Ru(0001), with a quarter layer of O in hcp hollows (2×2), Cl atom (in Cl3Ti; bonded to Ti, and to Ru of the surface; one of 2 alike) of reacted TiCl4 (split into Cl3Ti (on O and Ru) and Cl (on Ru)), coverage 0.99 per nm² by r2SCAN ΔSCF on r2SCAN+rVV10 geometries (remark: not checked against measurements; other products may be lower) => core-level Cl 2p3/2 binding-energy shift (relative to Cl bonded to Ti in gaseous TiCl4, after adding the adsorbate-free surface's work function) -2.59 eV, initial-state part of the Cl 2p3/2 shift (relative to Cl bonded to Ti in gaseous TiCl4, after adding the adsorbate-free surface's work function) -0.21 eV, final-state (screening) part of the Cl 2p3/2 shift (relative to Cl bonded to Ti in gaseous TiCl4, after adding the adsorbate-free surface's work function) -2.38 eV